Simulation summary

AlCu2BS4 in I-4, no. 82, (100)-oriented surface, 12.7 Å thick by r²SCAN+rVV10 (remark: doubtful: the cells may differ in a second way, such as a distortion that only some of them made, so their differences needn't come from the stated change) → surface energy 1.34 J/m2
Au2Pd3Pt in P4/mmm, no. 123, neutral Pt-on-Au antisite defect (Pt_Au), 24-atom simulation cell, with respect to the elemental phases by r²SCAN+SOC → formation energy 0.23 eV
MgZnSn6O8, sheet by HSEsol (remark: doubtful) → electron affinity 2.23 eV
TlAcSe2 in R-3m, no. 166, (11-20)-oriented surface, 13.5 Å thick by DFT-PBEsol → electron affinity 2.54 eV
NiZrSi in Pnma, no. 62, neutral interstitial Ni (Ni_i), 24-atom host supercell by MS-B86bl (remark: doubtful: the average over energy may be far from the value at the Fermi level itself, and can even change the other way) → density of states within about 0.4 eV of the Fermi level 0.498 states/eV per atom
Pd3B2 in R-3c by r²SCAN+rVV10 (remark: doubtful: it includes the strain energy of another functional's geometry) → formation energy -0.15 eV/atom
Pd9WMg2 in P4/mmm, no. 123, Sn substitutional on Mg (Sn_Mg), on 1 of 8 sublattice sites by DFT-PBEsol → substitution energy -0.39 eV
SnPtMg2 in P4/mmm, no. 123, (110)-oriented surface, 6.6 Å thick by DFT (r2SCAN) → work function 4.11 eV
Fe5Co3PdNi in P4mm by DFT-PBEsol (remark: doubtful) → density of states within about 0.2 eV of the Fermi level 0.836 states/eV per atom, spin polarisation near the Fermi level -62.91 %
VRb2Cl3F in Immm, no. 71, (100)-oriented surface, 6.3 Å thick by DFT (r2SCAN) (remark: not the ground state) → computed band gap 1.09 eV
OsCs2O2Cl4 in I4/mmm, no. 139 by r²SCAN+rVV10 → formation energy -1.58 eV/atom
Sc3CoAg2 in Cmmm by DFT (r2SCAN) → formation energy -0.25 eV/atom
nickel carbodiimide in Cmcm, no. 63, neutral vacant Ni site (Va_Ni), 32-atom host supercell by hybrid DFT (HSE06) (remark: doubtful) → net spin moment of the cell 0.000 μB
Mo5Ta2 in R-3m, no. 166 by DFT-PBEsol → bulk modulus 261 GPa
Pt6HfSc in P4/mmm, no. 123, neutral vacant Pt site (Va_Pt) (next to 4 Hf and 8 Pt), 32-atom host supercell by DFT-PBEsol (remark: doubtful) → density of states within about 0.4 eV of the Fermi level 0.423 states/eV per atom
Sn2Zn3CdO8 in R-3m, no. 166, neutral vacant O site (Va_O) (next to 1 Sn and 3 Zn), 28-atom host supercell by hybrid DFT (HSE06) → computed widest gap near the Fermi level 1.290 eV, computed gap between filled and empty levels 1.290 eV
Sc5SeS5 in C2/m, no. 12, (100)-oriented surface, 10.9 Å thick by v2-sregTM → computed band gap 0.00 eV
MnInScSe3 in Cmcm, no. 63, (110)-oriented surface, 11.1 Å thick by DFT (r2SCAN) (remark: not the ground state) → net magnetic moment 0.83 μB/atom
W3LuLaO12 in Cc, no. 9 by DFT (r2SCAN) (remark: doubtful) → hole mass (harmonic mean over directions) 5.092 m_e
Mn2FeSn in F-43m by DFT-PBEsol (remark: doubtful) → density of states within about 0.2 eV of the Fermi level 0.468 states/eV per atom, mean Fermi velocity 1.609 10⁵ m/s, spin polarisation near the Fermi level 85.99 %, shear modulus (Hill average) 82.89 GPa, Young's modulus (Hill average) 211.1 GPa, elastic constant C11 213.2 GPa
HgSnBi2 in R-3m by optB86b-vdW → density of states within about 0.2 eV of the Fermi level 0.576 states/eV per atom, mean Fermi velocity 10.09 10⁵ m/s
GaMo2C MAX phase by HSEsol → density of states within about 0.4 eV of the Fermi level 0.434 states/eV per atom
PTO in P21/m, no. 11, Sb substitutional on Pb (Sb_Pb), on 1 of 6 sublattice sites by r²SCAN+rVV10 → net spin moment of the cell 1 μB, largest spin moment on one atom 0.581 μB
MoV2Ti in Fm-3m, no. 225, (110)-oriented surface, 4.3 Å thick by HSEsol → work function 4.42 eV